First-principles data

At the r2SCAN+U level, NiCoP2O7 (nickel cobalt pyrophosphate) in C2 shows a C44 of 99.1 GPa, a C55 of 71.2 GPa, a C66 of 26.2 GPa, a C15 of 15.5 GPa, a C25 of 22.2 GPa and a C35 of 15.9 GPa.

According to DFT (r2SCAN), FeRuP4 in P2/m has a conduction-band density-of-states effective mass of 2.2 mₑ, an effective density of states in the conduction band at 300 K of 8.4e+19 per cm³, an energy separation to the next conduction band of 0.51 eV, a m_h* of 0.75 mₑ, a m_h* (DOS) of 1.4 mₑ and an effective valence band density of states (300 K) of 4e+19 per cm³.

At the DFT (r2SCAN) level, CuPt3Y2 in P6_3/mmc shows a plasma energy ħω_p of 3.27 eV, a r.m.s. Fermi speed of 4.36 ×10⁵ m/s, a ρλ of 21.7 ×10⁻¹⁶ Ω m², an ω_p,min of 2.74 eV, an ω_p,max of 4.13 eV and a ρ × λ (best axis) of 13.6 ×10⁻¹⁶ Ω m².

At the r2SCAN+rVV10 level, Sr2PdCuSb2 in P-6m2 shows a CIELAB lightness of 69, a colour parameter a* of 1, a b* of -2 and a CIE 1976 a,b chroma of 2.